Computed values

r²SCAN with spin–orbit coupling gives CuGaTe2 [P3m1] (remark: The undoped crystal's own electrons and holes change the coefficient by 10 μV/K or more up to 10²⁰ per cm³ at 300 K, up to 10²¹ at 600 K and up to 10²¹ at 900 K, and the second set's often at heavier doping and lower temperature too. Those values, of which some even have their sign reversed, hang on the overlap, and on giving electrons and holes the same relaxation time. r2SCAN can close a real gap) a undoped Seebeck coefficient (a, 300 K) of -40 μV/K, a undoped Seebeck coefficient (a, 600 K) of -66 μV/K, a undoped Seebeck coefficient (a, 900 K) of -74 μV/K, a undoped Seebeck coefficient (c, 300 K) of -53 μV/K, a undoped Seebeck coefficient (c, 600 K) of -92 μV/K and a undoped Seebeck coefficient (c, 900 K) of -106 μV/K.
HSE06 with spin–orbit coupling gives negative charge carriers (e⁻) in Ag1 Cu1 In2 Te4 [#121] a Seebeck coefficient at 900 K (doping 1e+18 per cm³) of -324 μV/K, a Seebeck coefficient at 900 K (doping 1e+19 per cm³) of -258 μV/K and a Seebeck coefficient at 900 K (doping 1e+20 per cm³) of -135 μV/K.
r2SCAN predicts that F1 O4 Se1 Y1 [#12] has a rms displacement at 298 K (O, a) of 0.113 Å, a rms displacement at 298 K (O, b) of 0.147 Å, a rms displacement at 298 K (O, c) of 0.103 Å, a rms displacement at 298 K (F, a) of 0.088 Å, a rms displacement at 298 K (F, b) of 0.201 Å and a rms displacement at 298 K (F, c) of 0.090 Å.
r2SCAN predicts that Sr2ZnScO5 [Cmc21] has a rms displacement at 298 K (Sr, a) of 0.073 Å, a rms displacement at 298 K (Sr, b) of 0.080 Å, a rms displacement at 298 K (Sr, c) of 0.093 Å, a rms displacement at 298 K (Zn, a) of 0.079 Å, a rms displacement at 298 K (Zn, b) of 0.093 Å and a rms displacement at 298 K (Zn, c) of 0.096 Å.